Computed values

Calculations on the band of the bend of OH bonded to Si (mixed with the Si-O stretch of OH bonded to Si; one mode per cell) at the reacting site before the step O-H* + O-Hf(NEtMe)3* → (O)2Hf(NEtMe)2* + HNEtMe (earlier: Hf(NEtMe)4 binds at O-H and loses NEtMe as HNEtMe) on a-SiO2 with 4.1 surface OH sites per nm² (A_cell = 1.5 nm²) with r²SCAN+rVV10 (remark: not checked against measurements; one small patch, and a learned potential made the glass) yield an IR intensity per cell with the field normal to the surface of 0.1 km/mol.